{"compound": "the aqueous cleavage of the Ge-Si bond of GeH3-SiH3 (a cluster model of SiGe) by acid hydrolysis with H3O⁺", "system": "3 further explicit waters, etchant at 1 mol/L, direct path with no adduct", "method": "LC-ωPBE-D3(BJ)/SMD//B3LYP-D4", "remark": "this method missed its lab check; the change with temperature is unreliable; ωB97M-V's barriers for Ge and SiGe are far above those from measured etch rates", "decadic logarithm of the Eyring–Polanyi rate per bond in s⁻¹ at 80 °C with etchant at 1 mol dm⁻³": -19.5, "decadic logarithm of the Eyring–Polanyi rate per bond in s⁻¹ at 160 °C with etchant at 1 mol dm⁻³": -15.0}